formula & space group & method & calculated VBM–CBM gap [eV] \\
\hline
rhombohedral MgLiCl$_3$ & R$\bar{3}$ & r2SCAN0 & 8.4 \\
triclinic AgTlF$_6$ & P$\bar{1}$ & HSE06 & 2.8 \\